DFT results

4H-SiC, B dopant on a Si site complexed with the C self-interstitial (B_Si–Cᵢ), 4H polytype, charge 0, spin 1/2, on the hexagonal site of Si, about Cs symmetry, nucleus: C with 1 B at 1.46 Å and 2 C at 1.52 Å, part of the defect and with the most spin
functional: PBEsol on HSE06 geometries
¹³C isotropic hyperfine parameter a_iso: 52.3 MHz
axial component b of the carbon-13 hyperfine tensor (A∥ = a + 2b): 51.2 MHz
Voronoi atomic spin population ρ: 0.495 electrons

diamond (C), substitutional Cu atom (Cu_C), charge -1, spin 1, about C2v symmetry, nucleus: C with 4 C at 1.53 to 1.55 Å, 3.86 Å from the atom with the most spin, mean of 4 alike
functional: DD-PBE0 on HSE06 geometries
¹³C isotropic hyperfine parameter a_iso: 8.32 MHz
axial component b of the carbon-13 hyperfine tensor (A∥ = a + 2b): 1.14 MHz
Voronoi atomic spin population ρ: 0.016 electrons